DFT results

Calculations on a La-on-Al substitution (La_Al) in zinc-blende aluminum monophosphide (neutral charge state) with HSE06 (remark: from a small supercell, whose images affect the defect strongly) yield an interatomic separation r(La-P) for the 4 P atoms closest to La of 2.75 angstrom and a harmonic lanthanum–phosphorus stretch constant for the 4 closest phosphorus atoms of 7.3 eV/Å².